formula  symmetry  functional  remark  result
SeO$_{3}$  C2/m  PBE+D3(BJ)  -  average electronic part of the relative permittivity 4.116; static refractive index n(0) averaged over directions 2.029
Cd$_{2}$Mg$_{2}$S$_{3}$Te  Pm  GGA-PBEsol  doubtful  average electronic part of the relative permittivity 5.602; static refractive index n(0) averaged over directions 2.367
hexagonal YH$_{3}$O$_{3}$  P6$_{3}$/m  GGA-PBEsol  -  average electronic part of the relative permittivity 3.447; static refractive index n(0) averaged over directions 1.857; birefringence n$_{∥}$ − n$_{⊥}$ relative to the optic axis 0.072
Al$_{2}$InGa$_{3}$AsN$_{5}$  P3  GGA-PBEsol  -  average electronic part of the relative permittivity 7.140; static refractive index n(0) averaged over directions 2.672